ωB97M-V/SMD//B3LYP-D4 run on the intermediate in the aqueous cleavage of the B-O bond of [B(OH)2F-OSiH3]⁻ (a cluster model of borosilicate glass) by water (helped by H3PO4), 3 further explicit waters, etchant at 1 mol/L, dissociative path; at this point: with the bond broken and nothing in its place finished: intrinsic atomic orbital charge on the central B = 1.06 e, intrinsic atomic orbital charge on the leaving O = -0.94 e